Simulation summary

## decomposition of surface-bound Rh(C2H5)(PF3)2 to surface-bound Rh(C2H4)(PF3)2 and hydrogen adatom on Rh(111)
harmonic transition-state theory on r2SCAN+rVV10//rev-vdW-DF2 results
remark: the same calculation in rev-vdW-DF2 missed its lab check on barriers; the slab's lower magnetic state isn't used
log10(kf/s⁻¹) at 200 °C: 7.4
log10(kf/s⁻¹) at 300 °C: 8.3
log10(kf/s⁻¹) at 400 °C: 8.9
log10 of the backward rate constant in site⁻¹ s⁻¹ at 300 °C and unit coverages: 4.3

## reaction MoHCp(CO)* → MoH(CO)* + (Cp)* on Mo(110)
harmonic transition-state theory on RPBE//rev-vdW-DF2 results
remark: the barrier may be too low, as DFT didn't follow the whole path; a much lower path may exist
log10(kf/s⁻¹) at 200 °C: -9.3
log10(kf/s⁻¹) at 300 °C: -5.6
log10(kf/s⁻¹) at 400 °C: -2.9
log10 of the backward rate constant in site⁻¹ s⁻¹ at 300 °C and unit coverages: -0.1

## Al(CH3CH(CH2)CH3)2Cl* → Al(CH3CH(CH2)CH3)2* + Cl* on the Al/Rh-terminated RhAl(110) surface
harmonic transition-state theory on rev-vdW-DF2 results
remark: this method missed its lab check on barriers; an adsorbate has partly split
log10(kf/s⁻¹) at 200 °C: 10.0
log10(kf/s⁻¹) at 300 °C: 10.5
log10(kf/s⁻¹) at 400 °C: 10.8

## reaction Ti(CH3CH(CH3)O)3(CH3C(CH3)O)* → Ti(CH3CH(CH3)O)3* + CH3C(CH3)O* on N/Ti-terminated TiN(100)
harmonic transition-state theory on rev-vdW-DF2 results
remark: this method missed its lab check on barriers
log10(kf/s⁻¹) at 200 °C: -0.9
log10(kf/s⁻¹) at 300 °C: 2.1
log10(kf/s⁻¹) at 400 °C: 4.2
log10 of the backward rate constant in site⁻¹ s⁻¹ at 300 °C and unit coverages: 9.5

## the reaction Ru(tmm)* → Ru* + tmm* on Ru(0001), tmm: trimethylenemethane
harmonic transition-state theory on r2SCAN+rVV10//rev-vdW-DF2 results
remark: the same calculation in rev-vdW-DF2 missed its lab check on barriers
log10(kf/s⁻¹) at 200 °C: 5.3
log10(kf/s⁻¹) at 300 °C: 6.6
log10(kf/s⁻¹) at 400 °C: 7.5
log10 of the backward rate constant in site⁻¹ s⁻¹ at 300 °C and unit coverages: 5.2

## decomposition of surface-bound CH3CH2CH2CH2 to surface-bound CH3CH2CH2CH and hydrogen adatom on Ir(211)
harmonic transition-state theory on rev-vdW-DF2 results
remark: this method missed its lab check on barriers
log10(kf/s⁻¹) at 200 °C: 13.0
log10(kf/s⁻¹) at 300 °C: 13.1
log10(kf/s⁻¹) at 400 °C: 13.1
log10 of the backward rate constant in site⁻¹ s⁻¹ at 300 °C and unit coverages: 7.4

## the reaction Al(C2H5)3* → Al(C2H5)2* + C2H5* on Al-terminated θ-CuAl2(001) precovered with 21.9 Cu per nm², 1.46 nm² cell
harmonic transition-state theory on rev-vdW-DF2 results
remark: this method missed its lab check on clean surfaces' barriers; the surface itself rearranges; the layer rearranges into a lower form than its reference; an adsorbed state may be short-lived; the layer has a lower arrangement that the search missed; counts from the reactant's rearranged layer; the layer is metastable; may be too fast, as any rise to the separated fragments isn't counted
log10(kf/s⁻¹) at 200 °C: 9.9
log10(kf/s⁻¹) at 300 °C: 10.5
log10(kf/s⁻¹) at 400 °C: 11.0

## formation of HCHO* and H* from CH3O* on the Mo/N-terminated β-Mo2N(001) slab
harmonic transition-state theory on r2SCAN+rVV10//rev-vdW-DF2 results
remark: the same calculation in rev-vdW-DF2 missed its lab check on barriers
log10(kf/s⁻¹) at 200 °C: 5.1
log10(kf/s⁻¹) at 300 °C: 6.3
log10(kf/s⁻¹) at 400 °C: 7.2
log10 of the backward rate constant in site⁻¹ s⁻¹ at 300 °C and unit coverages: 2.6

## CHCHCHCHC(ads) → CCHCHCHC(ads) + H(ads) on NiSi(010) (Ni/Si termination, b < a < c)
harmonic transition-state theory on rev-vdW-DF2 results
remark: this method missed its lab check on barriers; the surface itself rearranges
log10(kf/s⁻¹) at 200 °C: 0.9
log10(kf/s⁻¹) at 300 °C: 3.2
log10(kf/s⁻¹) at 400 °C: 4.8
log10 of the backward rate constant in site⁻¹ s⁻¹ at 300 °C and unit coverages: 9.2

## dissociation of adsorbed Al(N(CH3)2)I into adsorbed AlI and N(CH3)2 on Al-terminated Al3Ti(110)
harmonic transition-state theory on optB88-vdW//rev-vdW-DF2 results
remark: the same calculation in rev-vdW-DF2 missed its lab check on barriers
log10(kf/s⁻¹) at 200 °C: 3.1
log10(kf/s⁻¹) at 300 °C: 4.9
log10(kf/s⁻¹) at 400 °C: 6.2
log10 of the backward rate constant in site⁻¹ s⁻¹ at 300 °C and unit coverages: 8.8

## the reaction MoCl4* + Si* → MoCl3* + SiCl* on Si-terminated hexagonal MoSi2(10-11)
harmonic transition-state theory on r2SCAN+rVV10//rev-vdW-DF2 results
remark: the same calculation in rev-vdW-DF2 missed its lab check on barriers; the surface itself rearranges
log10 of the forward rate constant in s⁻¹ at 200 °C, per site at unit coverages: 6.5
log10 of the forward rate constant in s⁻¹ at 300 °C, per site at unit coverages: 7.6
log10 of the forward rate constant in s⁻¹ at 400 °C, per site at unit coverages: 8.3
log10 of the backward rate constant in site⁻¹ s⁻¹ at 300 °C and unit coverages: 1.0

## the reaction SiH(CH3)3* → Si(CH3)3* + H* on Co(0001)
harmonic transition-state theory on optB88-vdW//rev-vdW-DF2 results
remark: the same calculation in rev-vdW-DF2 missed its lab check on barriers; the path may rise further; it probably has a faster way to split; only an estimate, as no saddle converged
log10(kf/s⁻¹) at 200 °C: 7.2
log10(kf/s⁻¹) at 300 °C: 7.9
log10(kf/s⁻¹) at 400 °C: 8.5
log10 of the backward rate constant in site⁻¹ s⁻¹ at 300 °C and unit coverages: 1.4
log10 of the reaction probability per gas-surface collision at 300 °C: -2.8